DFT results

Calculations on MnVO4 (space group Cmcm) with r²SCAN+U yield an OH adsorption free energy of 1.42 eV and an abs(ΔG_O* − ΔG_OH* − 1.6 eV) of 0.64 eV.